First-principles data

formula, symmetry, system, functional, remark, result, measured
Co2Cu3, R-3m, -, MACE-MPA-0 (machine-learned potential), -, Voigt–Reuss–Hill shear modulus 70.04 GPa; Hill-averaged Young's modulus 183.0 GPa; elastic stiffness constant C11 291.7 GPa; elastic stiffness constant C12 127.6 GPa; elastic stiffness constant C13 76.99 GPa; elastic stiffness constant C33 275.8 GPa, -
AgCuAl2 (11-20) surface, P-6m2, 7.1 Å film, GGA-PBEsol, -, workfunction 4.32 eV, -
Mn2CoAu, P4/mmm, "(110) surface, 4.2 Å film", GGA-PBE, not the ground state; doubtful: it includes the strain energy of another functional's geometry, surface formation energy 1.52 J/m², -
Ta3Mo2CrN6, P3m1, "substitutional O impurity at the N site (O_N) (site 6 of 6), 16.7% O", rVV10, -, average DOS within approximately ±0.4 eV of the Fermi level 0.519 states/eV per atom, -
Zr3Si2, P4/mbm, -, PET-OMat-S (machine-learned potential), -, ΔE_f -0.89 eV/atom, formation enthalpy = -92 kcal/mol (tetragonal)
Cr3Si-type triniobium aluminide, -, "substitutional Mg impurity at the Al site (Mg_Al), 25% Mg", r²SCAN, -, unit-cell edge length a 5.204 Å; average distance from the impurity site to the 12 nearest atoms 2.965 Å; volumetric strain based on volume per atom 1.389 %, -
scandium niobate (ScNbO4), Cmc21, -, GGA-PBE, doubtful, hole effective mass (harmonic mean over directions) 1.720 m_e, -
Sc4AlRu3, Im-3m, -, PET-OMat-S (machine-learned potential), -, average volume per atom 17.1 Å^3/atom, -
InAl2As2P, P3m1, "neutral P antisite on the As site (P_As) (next to 3 Al and 1 In), 54-atom cell, from the pure elements", r²SCAN, -, energy of formation -0.08 eV, -
ordered Hg₀.₁₂₅Zn₀.₈₇₅Te, No. 6, "B at the Zn position (site 7 of 7), 14.3% B", PBE+D3, -, calculated HOMO-LUMO energy gap ΔE_HL 0.000 eV, -
Sc2GaAlSe6, R3, -, GGA-PBEsol, -, hole effective mass (harmonic mean over directions) 0.690 m_e, -
H2Cd2O2BrCl, P3m1, "substitutional S impurity at the Br site (S_Br), 1 in 4", HSE, doubtful, net spin magnetic moment per cell 1 μB; largest atomic spin magnetic moment 0.539 μB, -